DFT results

| compound | symmetry | method | density of states within about 0.2 eV of the Fermi level [states/eV per atom] | spin polarisation near the Fermi level [%] | largest spin moment on one atom [μB] |
|---|---|---|---|---|---|
| CaIr₂O₆ | P-31m | MS-B86bl | 0.607 | 63.24 | 0.577 |